DFT results

Crystal	Space group	System	Functional	Remark	Result
RbSmMo2O8	Pbcn	Rb on Sm's site, in the growth that favours it most	r²SCAN with HSE06 band edges	further charges may be stable	E_form at the VBM (q = -1) 5.40 eV; E_form at the VBM (q = -2) 7.77 eV
MgZnSe₂	Pmc2₁, no. 26	zinc on the selenium site, Wyckoff site 2b, x = 0.5, y = 0.34, z = 0.87, growth conditions minimizing the defect formation energy	r²SCAN+rVV10 with HSE06 band edges	further charges may be stable	E_form at the VBM (q = +2) 0.04 eV; E_form at the VBM (q = +1) 1.43 eV; E_form at the VBM (q = 0) 3.35 eV; E_form at the VBM (q = -1) 6.06 eV; E_form at the VBM (q = -2) 9.41 eV; E_form at the VBM (q = -3) 13.03 eV
Mg₂SnGeN₄	Pmn2₁, no. 31	aluminum substitutional on tin, equilibrated with the crystal's decomposition phases	r²SCAN with HSE06 band edges	further charges may be stable	E_form at the VBM (q = 0) 1.65 eV; E_form at the VBM (q = -1) 2.62 eV
AgAl3As2Se2	P-4m2	interstitial H, in the growth that favours it most	r²SCAN with HSE06 band edges	-	E_form at the VBM (q = +1) 0.86 eV; E_form at the VBM (q = -1) 2.85 eV
La₂CuGaSe₅	Cmc2₁, no. 36	copper on the gallium site, at the defect's most favorable μ limit	r²SCAN+rVV10 with HSE06 band edges	further charges may be stable	E_form at the VBM (q = -1) 1.41 eV; E_form at the VBM (q = -2) 2.17 eV
RuAsSe	P21	Br on Se's site, site 2a at 0.35 0.88 0.88, in the growth that favours it most	r²SCAN with HSE06 band edges	further charges may be stable	E_form at the VBM (q = +1) 0.46 eV; E_form at the VBM (q = 0) 1.89 eV
ceria (CeO₂)	-	molybdenum interstitial, at the defect's most favorable μ limit	r²SCAN with HSE06 band edges	further charges may be stable	E_form at the VBM (q = +6) -10.11 eV; E_form at the VBM (q = +5) -8.85 eV; E_form at the VBM (q = +4) -7.83 eV; E_form at the VBM (q = +3) -6.10 eV; E_form at the VBM (q = +2) -4.36 eV
T2-MgAl₂C₂	P3̄m1, no. 164	dysprosium substitutional on magnesium, at the defect's most favorable μ limit	r²SCAN with HSE06 band edges	further charges may be stable	E_form at the VBM (q = +1) -0.61 eV